DFT results

Formula & Space group & Case & Functional & Remark & Isotropic ¹²⁵Te hyperfine coupling a [MHz] & Axial ¹²⁵Te hyperfine coupling b (A∥ = a + 2b) [MHz] \\
\hline
diamond cubic Si & Fd-3m & Te on Si's site next to a vacancy of Si, charge +1, spin 1/2, about Cs symmetry, nucleus: Te with 3 Si at 2.59 to 2.60 Å, part of the defect, 3.74 Å from the atom with the most spin & PBEsol on HSE06 geometries & the isotropic part lacks core polarization; in a test radical the isotropic part was over 25% off the all-electron value & -151 & 1.38 \\